Computed values

[GGA-PBEsol] CaMgS2 [Cmcm]: static dielectric constant = 21.0
[GGA-PBEsol] post-perovskite CaSnO3, -2% [100] uniaxial strain: static dielectric constant = 13.3 [measured: unstrained CaSnO3 (perovskite, Pnma): static permittivity 14 (ceramic, 293 K, at 1 MHz)]
[r²SCAN] Ca2MgSe3 [Immm]: static dielectric constant = 23.7
[GGA-PBEsol] Rb2GaH5 [I4mm]: static dielectric constant = 6.3
[GGA-PBEsol] YSeO3F [P21/m], +0.75% uniaxial strain along [100]: static dielectric constant = 8.2
[GGA-PBEsol] K2GaF5 [P4/mmm]: static dielectric constant = 7.6
[r²SCAN] Ag4I3Br [I-42m]: static dielectric constant = 6.6
[r²SCAN] Cs2Rb2KNa3S4 [Fmm2]: static dielectric constant = 8.9